ordered AgAlTe₀.₅Se₁.₅ in C2, no. 5, F_Te, under the most favorable growth conditions for the defect by r²SCAN+rVV10 with HSE06 band edges → defect formation energy at mid-gap 1.97 eV
AgCoO₄Pt in Imma, no. 74, (001) slab, half a plane of Ag termination above 2 O by r²SCAN+U → average surface formation energy 1.46 J m-2, tensile surface stress averaged over both faces and all in-plane directions 0.8 N/m